Cl substituting for Mo at the (211) twin boundary in C11b MoSi2, one solute atom per 0.85 nm² by r²SCAN (remark: not checked against measurements) => Rice-Wang change in work of separation per solute atom, solute at its most stable site on either fracture surface (negative if embrittling) -4.84 eV, W_sep(segregated) − W_sep(clean), solute at the lowest-energy site on either fracture surface -0.91 J/m2, free-surface segregation energy ΔE_seg^FS in MoSi2, relative to the solute on a substitutional bulk site, for the most stable site on either fracture surface (negative = segregation favored) -7.42 eV
amorphous WO3 with 4.1 OH/nm² (model of the native oxide on W), reaction O-H* + MoOCl4 → O-MoCl4(OH)*, A = 1.46 nm², P = 10 Pa by transition-state theory on r2SCAN+rVV10 (remark: this method missed its lab check on sticking probabilities; one patch of a glass that a learned potential made; other bonds change too; the saddle may be that of another motion; with estimated vibrations) => base-10 logarithm of the Arrhenius A factor for reaction from the adsorbed precursor state in s⁻¹ at 250 °C 11.9, log10 of the surface reaction rate constant relative to the adsorbed state, k in s⁻¹, T = 250 °C 3.2
gaseous ZrOCl2, name: dichlorooxozirconium by binary-encounter-Bethe (BEB) theory on Hartree-Fock orbitals with an ωB97M-V threshold (remark: not checked against measurements; Hartree-Fock's electronic state may differ from DFT's) => electron-impact TICS at 12 eV 0.107 Å², electron-impact TICS at 15 eV 1.28 Å², electron-impact TICS at 20 eV 4.12 Å², electron-impact TICS at 30 eV 7.66 Å², electron-impact TICS at 50 eV 10.6 Å², electron-impact TICS at 70 eV 11.3 Å²
rearranged form of amorphous SiO2 with F, one impact of a neutral 25 eV Cl atom, normal incidence, impact parameters 0.56 Å to F (1.4 Å deep) and 0.92 Å to Si (2.3 Å deep), slab at 0 K, depth measured from the topmost host atom, positive inward by r2SCAN molecular dynamics (remark: the slab is thin for this impact; one trajectory, not a mean; a learned potential made the glass) => projectile depth d(t = 0.8 fs) -1.80 Å, projectile depth d(t = 6.2 fs) -1.17 Å, projectile depth d(t = 11.6 fs) -0.55 Å, projectile depth d(t = 17.3 fs) 0.08 Å, projectile depth d(t = 20.3 fs) 0.34 Å, projectile depth d(t = 26 fs) 0.71 Å
4H-SiC, Vac(Si)–N(C) complex, 4H polytype, charge -1, spin 1, on the hexagonal site of C and the quasi-cubic site of Si, about Cs symmetry, nucleus: N with 3 Si at 1.76 to 1.77 Å, part of the defect, 3.46 Å from the atom with the most spin by r2SCAN on HSE06 geometries => CQ(¹⁴N) -2.61 MHz, local spin population from Voronoi analysis 0.002 electrons
NH3 adsorbed on the β-Si3N4(0001) surface bearing 6.0 Cl and 6.0 NH groups per nm², molecular adsorbate, areal density 0.67 nm⁻² by RPA+rSE@PBEsol//r2SCAN+rVV10 (remark: not checked against measurements) => energy of adsorption, negative when adsorption is favorable -0.17 eV
TiN (space group Fm-3m, #225), free-standing (111) slab, 1.83 nm thick,, 15 atomic planes, top and bottom surfaces terminated by titanium by RPBE on rescaled r2SCAN geometries => g(EF), electronic density of states per atom at the Fermi level 0.447 states/(eV atom)
three-coordinated Si defect (2 × Si, 1 × O neighbors) near the interface of Si(001) with SiO2, 1.2 Å into the Si from interface 1, total charge 0, reaction: Si-H + H′2 → Si-H′ + HH′ by r2SCAN + transition-state theory with a kT/h prefactor (remark: one path at one site in one model; the same calculation in HSE06 missed its lab check) => log10(kf/s⁻¹) with zero-point energy correction at 125 °C -13.6, log10(kf/s⁻¹) with zero-point energy correction at 400 °C -2.6, log10(k_reverse [s⁻¹]) at 125 °C, incl. ZPE -4.7, log10(k_reverse [s⁻¹]) at 400 °C, incl. ZPE 2.7
loss of one H atom from adsorbed CH3C(O)NCH to the Ir(111) surface, leaving CH3C(O)NC* and H* by r2SCAN+rVV10//rev-vdW-DF2 (remark: the same calculation in rev-vdW-DF2 missed its lab check; no saddle, as the path falls straight to the products) => barrier along the proposed path, relative to the adsorbed reactant 0.59 eV
benzotriazole adsorbed on Ru(0001), with a quarter layer of O in hcp hollows (2×2), molecular adsorbate, areal density 0.99 nm⁻² by r2SCAN+rVV10 => net charge of the adsorbed species by Bader partitioning -0.16 e, change in surface work function due to the adsorbate -1.56 eV
added Cu atom in a-CaMgSi2O6, ground-state site in each structural model, averaged over models by r²SCAN (remark: not checked against measurements; a learned potential made the glass) => (2+/+) thermodynamic transition level above the valence band edge 1.08 eV, (+/−) thermodynamic transition level above the valence band edge 3.60 eV
gas-phase reaction Ti(C5Me5)(OMe)3 + H2O → Ti(C5Me5)(OH)(OMe)2 + MeOH by transition-state theory on PBE0-D3(BJ) (remark: not checked against measurements; the barrier from the reactants' complex may be much higher) => log10(k_obs/s⁻¹) under pseudo-first-order conditions, 100 Pa co-reactant, 200 °C -1.0, log10(k_obs/s⁻¹) under pseudo-first-order conditions, 100 Pa co-reactant, 300 °C -0.5, log10(k_obs/s⁻¹) under pseudo-first-order conditions, 100 Pa co-reactant, 400 °C -0.2
oxygen adatom on the (100) face of CoSi with both cobalt and silicon in the terminating layer by rev-vdW-DF2 => d(O_ads–Si_surf), shortest 1.75 Å, d(O_ads–Co_surf), shortest 1.97 Å
gas-phase reaction GeCl3(OMe) → GeCl3 + OMe by ωB97M(2)//PBE0-D3(BJ) (remark: not checked against measurements) => ΔH_diss(298 K) of the bond 366.2 kJ/mol
low-density non-crystalline InGaZnO4 (mass density 4.75 g/cm³), O atom (bonded to 2 Ga and 1 Zn; 2.90 Å from the defect) at an O vacancy (charge 0; the missing O was bonded to 1 In, 2 Ga and 1 Zn; nearest metals Ga at 1.6 Å, In at 2.1 Å, Ga at 2.2 Å, Zn at 2.5 Å and Ga at 2.9 Å) by HSE06 on r2SCAN geometries (remark: such values missed their lab check; a learned potential made the glass) => C_Q (e²qQ/h) of ¹⁷O 5.85 MHz
H-terminated GaN(0001)-(2×2) with N adatoms, neutral C atom on N's site, 1.05 nm² supercell by RPBE//r2SCAN+rVV10 (remark: r2SCAN+rVV10 missed its lab check; the polar slab has an unscreened field) => E(layer 2) − E(layer 6) -0.85 eV, layer-6-to-layer-4 segregation energy, negative values favour segregation -0.13 eV
Ge(001)-(2×1):H (H-capped apart from the reacting sites, first atom dimer-bonded to one As), reaction Cl* + H* → HCl(g) (recombinative desorption) at neighbouring atoms of two dimers in one row (Ge-Cl and Ge-H), As left uncapped by H, simulation cell 2.56 nm² in area by HSE06-D3(BJ)//r2SCAN+rVV10 (remark: not checked against measurements) => reaction energy with products at infinite separation 2.28 eV
V_OH defect (one H inside an O vacancy) in a-In-Ga-Zn-O with In:Ga:Zn = 5:1:6, charge +1, with H bonded to In at 1.89 Å, Zn at 1.99 Å, In at 2.40 Å, and 2.62 Å from the nearest O by r²SCAN (remark: a learned potential made the glass; this method's wavenumbers just missed their lab check) => highest harmonic vibrational frequency of H 1226 1/cm, Bader charge of H -0.47 e
Ni adatom on Cu(111) by RPBE (remark: the same calculation in r2SCAN+rVV10 missed its lab check on metal adatoms) => adsorption energy referenced to the isolated gas-phase atom (negative if bound) -2.583 eV
a single Cu adatom on Ti(0001) under 1.5% of biaxial tension by GGA-PBEsol => closest Ti separation at the diffusion saddle point (lowest-barrier hop) 2.48 Å, height above the topmost atom of the clean surface at the saddle point of the lowest-barrier hop 1.81 Å, adatom local spin magnetic moment, magnitude, by Hirshfeld analysis at the saddle of the minimum-barrier hop 0.02 Bohr magnetons
reaction Cu(acac)2* → Cu(acac)* + acac* on Al-terminated θ-CuAl2(001) precovered with 1.1 acac per nm², 1.83 nm² cell, acac: acetylacetonate by r2SCAN+rVV10//rev-vdW-DF2 (remark: the same calculation in rev-vdW-DF2 missed its lab check on clean surfaces' barriers; the barrier may be far too high, as the path may not begin at the reactant's lowest pose; the surface itself rearranges) => transition-state energy referenced to the vapor-phase reactant -3.44 eV
isolated neutral Co–Ba diatomic system, lowest-energy spin-unrestricted solution found by scalar-relativistic r2SCAN => number of unpaired electrons (nα − nβ) at r = 1.4 Å 1, number of unpaired electrons (nα − nβ) at r = 1.5 Å 1, number of unpaired electrons (nα − nβ) at r = 1.6 Å 1, number of unpaired electrons (nα − nβ) at r = 1.8 Å 1, number of unpaired electrons (nα − nβ) at r = 2 Å 1
gaseous Fe(CO)4(CNMe), name: tetracarbonyl(methyl isocyanide)iron by binary-encounter-Bethe (BEB) theory on Hartree-Fock orbitals with an ωB97M-V threshold (remark: not checked against measurements; its ionization threshold is unsure; Hartree-Fock's electronic state may differ from DFT's) => electron-impact TICS at 50 eV 16.2 Å², electron-impact TICS at 70 eV 18.4 Å², electron-impact TICS at 100 eV 19.1 Å², electron-impact TICS at 200 eV 16.8 Å², electron-impact TICS at 500 eV 10.7 Å², electron-impact TICS at 1000 eV 6.73 Å²
AlMe2Cl adsorbed on Ge(100)-(2×1), with one OH and one H on each dimer, and every OH on the same side of the row, coverage 0.78 per nm², intact by RPA@PBEsol//r2SCAN+rVV10 (remark: not checked against measurements; counts from the monomer, though the vapour can be largely dimers) => energy of adsorption, negative when adsorption is favorable -1.73 eV